ordered Hg0.4Cd0.6S0.8Te0.2 in R3m, no. 160, (10-10) in-plane biaxial strain of +1.5% | r2SCAN | cell parameter a: 4.224 Å | length of lattice vector c: 53.12 Å | theoretical density: 5.941 g/cc | average nearest-neighbor distance: 2.588 Å | distance from mercury to the closest atom in its first coordination shell: 2.553 Å | d_max from Hg to its first coordination shell: 2.856 Å
Ga3AsTe3 in R3m, no. 160, pressure: 1.5 GPa | PBEsol | N(E) within ~0.2 eV of E_F: 0.334 states/eV per atom
titanium(IV) sulfide (TiS2), freestanding sheet | r2SCAN | cell parameter a: 3.424 Å | average nearest-neighbor distance: 2.424 Å | geometric thickness (center to center of the outermost atoms): 2.806 Å | distance from sulfur to the closest atom in its first coordination shell: 2.424 Å | d_max from S to its first coordination shell: 2.424 Å
ReWMo2Se8 in Imm2, no. 44 | r²SCAN+D3(BJ) | volume: 20 A^3/atom
RbDyO2 in R-3m, no. 166 | OFR2 | average v_F: 0.574 10⁵ m/s | spin polarisation of the electronic states near the Fermi level: -100 % | largest local magnetic moment (spin contribution): 4.763 Bohr magnetons
K2HgGeSe4 in I-42m, no. 121 | HSE06 | C33: 72.47 GPa | C44: 6.35 GPa | Voigt-Reuss-Hill Poisson ratio ν_VRH: 0.287 | speed of sound (longitudinal, polycrystalline): 2.696 km/s | transverse acoustic velocity v_T in polycrystalline form: 1.474 km/s | θ_D^el: 160.0 K
ZrMn2P2 in I4/mmm, no. 139 | PBEsol+DMFT | largest lasting magnetic moment of any d shell in the paramagnetic regime: 0.355 Bohr magnetons | maximum instantaneous local moment of a d shell: 1.855 Bohr magnetons | quasiparticle mass enhancement: 1.366
C10H8Cl2F2N2Pt in P-1, no. 2, pressure: 0.5 GPa | HSE06+D3(BJ) | calculated E_g: 3.7 eV
ZrSnTe4 in Imm2, no. 44 | MACE-MPA-0 (machine-learned potential) (remark: doubtful: it includes the strain energy of another functional's geometry) | formation energy from the elements: -0.5 eV atom⁻¹
Ba3Hf2Se7 in I4/mmm | PET-OMat-S (machine-learned potential) | volume: 30 A^3/atom
InGaAl4Sb4As2 in Cm | r2SCAN | formation energy from the elements: -0.3 eV atom⁻¹
CsRbMgI4 in Cmmm, no. 65 | HSE06 | formation energy from the elements: -1.5 eV atom⁻¹
Mn2Au4Cu3 in C2/m, no. 12 | HISS | calculated E_g: 0.0 eV
MgFe2O3 in Immm, no. 71, in the MgCu2O3 lattice | r2SCAN | average nearest-neighbor distance: 2.015 Å | mean distance d_avg of the 4 nearest atoms from the Fe site: 2.135 Å
TiNb3Ga4 in Pmm2, no. 25 | PBEsol | formation energy from the elements: -0.4 eV atom⁻¹
Sc3Au2In in P4/mmm, no. 123 | SevenNet-l3i5 (machine-learned potential) | formation energy from the elements: -0.7 eV atom⁻¹